Calculated properties

InGa3P4 (P3m1) by rev-vdW-DF2 → volume 22 Å³ per atom